Simulation summary

## CoNi11Zn4C2 [Fmmm]
SevenNet-0 (machine-learned potential) results
formation energy: -0.13 eV per atom

## ZrTi3Nb3 [P21/m]
rMS-RPBEl results
remark: doubtful: it includes the strain energy of another functional's geometry
formation energy: 0.08 eV per atom

## CoPtSe4 [C2/m]
SevenNet-l3i5 (machine-learned potential) results
remark: doubtful: it includes the strain energy of another functional's geometry
formation energy: -0.31 eV per atom

## Y2RuF2 [I4/mmm]
vdW-DF2 results
remark: doubtful: it includes the strain energy of another functional's geometry
formation energy: -2.54 eV per atom

## La2Cu3Ga6 [P-62m]
HSE06 hybrid DFT results
remark: doubtful: it includes the strain energy of another functional's geometry
formation energy: -0.47 eV per atom

## Fe5S4 [I4/m]
DFT (PBEsol) results
formation energy: -0.46 eV per atom

## HoIn3 [Pm-3m]
r2SCAN meta-GGA results
formation energy: -0.57 eV per atom

## Ca3Ag3As2Sb [P-62m]
PBEsol+D3(BJ) results
remark: doubtful: it includes the strain energy of another functional's geometry
formation energy: -0.80 eV per atom